Calculated properties

Q: What does HSE06 ΔSCF on r2SCAN geometries give for an O atom (neighbours Ga at 1.81 Å (which has 4 O), Ga at 2.03 Å (6 O), Ga at 2.05 Å (5 O), Ga at 2.19 Å (5 O); 2.34 Å from the defect) at an O vacancy (charge +2; the missing O was bonded to 3 Ga; nearest metals Ga at 2.1 Å, Ga at 2.5 Å, Ga at 2.8 Å, Ga at 3.1 Å and Ga at 3.2 Å) in amorphous In-Ga oxide (In:Ga = 1:5) (remark: not checked against measurements; a learned potential made the glass; without the cell's charged background, about 0.2 eV higher per unit of positive charge)?
A: The O 1s core-level shift (CLS) from the mean O binding energy in the pristine film is 0.38 eV.

Q: What does GGA-PBEsol give for Al0.75Sc0.25N (wurtzite), Si content 6.25% of cation sites, compensating cation vacancies 2.08% of cation sites ((0001) film with ε_xx = ε_yy = -1% in the film plane, one Al32Sc12Si3N48 SQS supercell, all dipoles reversed together via the layered hexagonal structure) (remark: the same calculation in r2SCAN+rVV10 missed its lab check; real films switch at far lower fields)?
A: The intrinsic E_c from the steepest slope of the path (forward) is 27.5 MV/cm and the intrinsic coercive field for backward switching, from the steepest slope of the energy path is 28.6 MV/cm.

Q: What does rev-vdW-DF2 give for NH3 on Rh(111) with 2.5 Me-amd nm⁻² preadsorbed (1.57 nm² cell, Me-amd: N,N'-dimethylacetamidinate) (remark: this method missed its lab check on clean surfaces; the clean surface's cell may differ in width)?
A: The adsorption energy relative to that on the clean surface (positive = destabilized) is 0.30 eV.

Task: estimate the r2SCAN on HSE06 geometries result for a Ta substitutional on Hf neighboring a H interstitial defect (Ta_Hf–H_i) in monoclinic HfO2 in P21/c (charge +1, spin 1/2, about C1 symmetry, nucleus: Hf with 7 O at 2.04 to 2.24 Å, 3.53 Å from the atom with the most spin) (remark: hardly checked against measurements for such a metal; this charge is never the stable one; the isotropic part lacks core polarization).
Answer: isotropic hyperfine coupling constant of ¹⁷⁷Hf 12.9 MHz and axial part (A∥ − A_iso)/2 of the ¹⁷⁷Hf hyperfine tensor -0.46 MHz

Task: estimate the r2SCAN meta-GGA result for a Cl substitutional on O neighboring a Sc substitutional on Zr (Cl_O–Sc_Zr) in monoclinic ZrO2 (charge +2, at a 3-fold site of O, C1 symmetry, atom: the defect's Cl, with 1 O, 1 Sc and 2 Zr as neighbours).
Answer: ω_E (stiffest axis, all other atoms clamped) 361 cm⁻¹, second-highest vibrational wavenumber from the single-atom partial Hessian (all other atoms frozen) 343 cm⁻¹ and ν̃_E (softest axis, all other atoms fixed) 224 cm⁻¹

Q: What does BEEF-vdW on rev-vdW-DF2 geometries give for an ordered monolayer of the sulfonic acid C8H18O3S (R-SO3H → RSO3* + H*, R = octyl, H* on a surface anion) on bare β-Ga2O3(010) (2.91 molecules per nm², 2 per cell) (remark: not checked against measurements; the uncoated surface has a lower, rebuilt form)?
A: The monolayer formation energy per molecule from the uncoated substrate and the vapor (negative values favorable) is -3.05 eV.

Task: estimate the HSE06 on r2SCAN geometries result for an O atom (bonded to 2 Ga and 1 Zn at 1.81 to 2.00 Å) in Ga-Zn-O in the amorphous phase (Ga:Zn at. ratio 1:1) (undefected host, quenched structure no. 4) (remark: such values missed their lab check; a learned potential made the glass).
Answer: C_Q(¹⁷O) 5.36 MHz

Task: estimate the RPBE result for O migration along a Σ3 [1-10](111) symmetric tilt boundary of bcc-Mo (remark: the same calculation in r2SCAN missed its lab check).
Answer: energy difference between substitutional O and the most stable state of O there 0.76 eV and interstitial oxygen energy relative to the most stable oxygen state there 0.00 eV

Task: estimate the HSE06+D3(BJ)//r2SCAN+rVV10 result for 2-atom Ni cluster on H-passivated Si(111) with one H per surface Si atom (minimum-energy geometry found, adsorbate–surface reaction allowed) (remark: the same calculation in r2SCAN+rVV10 missed its lab check; an atom lies within the surface; the lowest form lies wholly beneath the top layer; it reacts with the surface, and a lower structure may well be missing).
Answer: binding energy per atom relative to free atoms (positive = bound) 3.19 eV

Task: estimate the PBEsol on r2SCAN geometries result for vacancy-mediated migration of Sn in HfN in Fm-3m (on the Hf sublattice, in a pair with one Hf vacancy) (remark: not checked against measurements; activation energies built on it missed their lab check).
Answer: activation energy for migration in three dimensions 4.22 eV and highest saddle-point energy for solute jumps, relative to the most stable solute–vacancy pair 1.65 eV

Task: estimate the r2SCAN with HSE06 band edges result for interstitial Na in cubic La2O3 in Ia-3 (in the growth that favours it most, with chemical potentials relative to the elements of 0 eV for Na) (remark: a lower state may be missing; not checked against measurements).
Answer: formation energy in the +1 charge state with the Fermi level at the valence band maximum -2.53 eV and formation energy with the Fermi level at midgap -0.07 eV

Q: What does ωB97M-V//r2SCAN+rVV10 give for the reaction Al(CH3)3(g) + H* → Al(CH3)2* + CH4(g) (exchange with a surface group; the molecule's C atom bonds to the surface group's H atom, and the rest of the molecule stays on the surface) at a surface N atom on hydrogen-covered InN(000-1) (0.75 ML H coverage, 1.30 nm² surface cell) (remark: not checked against measurements)?
A: The activation barrier from the adsorbed state is 1.78 eV, the apparent barrier referenced to separated reactants is -0.75 eV and the E_a,rev (from adsorbed products) is 0.66 eV.